DFT results

r2SCAN gives germanium at the silicon position in FeB-type titanium monosilicide (with 25% germanium) an average DOS within approximately ±0.4 eV of the Fermi level of 0.387 states/eV per atom.
LDA gives a neutral W vacancy in hP12-WB2 (P63/mmc) (48-atom cell) an average DOS within approximately ±0.4 eV of the Fermi level of 0.268 states/eV per atom.
PBE predicts that TiMoN (C2/c) has an average DOS within approximately ±0.4 eV of the Fermi level of 0.577 states/eV per atom.
LDA predicts that ilmenite TiFeO3 (R-3) has an average DOS within approximately ±0.4 eV of the Fermi level of 0.378 states/eV per atom, a spin polarisation near the Fermi level of -99.64 % and a maximum spin magnetic moment on a single atom of 3.675 μ_B. Measurements on it find an ordered moment of 4 μB (for Fe, approximate, neutron diffraction).
PBE gives anti-Th3P4-type La4Bi3 an average DOS within approximately ±0.4 eV of the Fermi level of 1.032 states/eV per atom.
r2SCAN predicts that Ge substituting for Al (next to 9 Al and 3 Mo) in MoAl5 (P-1) (1 in 30) has an average DOS within approximately ±0.4 eV of the Fermi level of 0.262 states/eV per atom.
PBE predicts that MgBi (P-6m2) (+1% biaxial strain in the (0001) plane) has an average DOS within approximately ±0.4 eV of the Fermi level of 0.507 states/eV per atom.
PBE predicts that a sheet of Nb4S4TeSe3 has an average DOS within approximately ±0.4 eV of the Fermi level of 0.672 states/eV per atom.
SCAN gives Y2PS (P4/mmm) (remark: doubtful) an average DOS within approximately ±0.4 eV of the Fermi level of 0.294 states/eV per atom.
PBE predicts that a neutral nitrogen monovacancy (next to 3 Hf and 3 Ti) in ordered Hf0.25Zr0.25Ti0.5N (R-3m) (32-site supercell) has an average DOS within approximately ±0.4 eV of the Fermi level of 0.399 states/eV per atom.
PBE predicts that ordered W0.75Mo0.25Si2 (Immm) has an average DOS within approximately ±0.4 eV of the Fermi level of 0.135 states/eV per atom.
r2SCAN gives neutral nitrogen at an interstitial site in Mo3Ag (P2/m) (24-site supercell) an average DOS within approximately ±0.4 eV of the Fermi level of 0.638 states/eV per atom.
PBEsol gives Co2NiSi6 (C2/m) an average DOS within approximately ±0.4 eV of the Fermi level of 0.248 states/eV per atom.
PBEsol gives a neutral Se vacancy (site 3 of 4) in TaW3Se8 (Pmm2) (24-atom cell) (remark: doubtful) an average DOS within approximately ±0.4 eV of the Fermi level of 0.174 states/eV per atom.
LAK predicts that GeSi3C3Sn (P3m1) has an average DOS within approximately ±0.4 eV of the Fermi level of 0.086 states/eV per atom.
r2SCAN gives Zr2CS MAX phase (P63/mmc) an average DOS within approximately ±0.4 eV of the Fermi level of 0.208 states/eV per atom.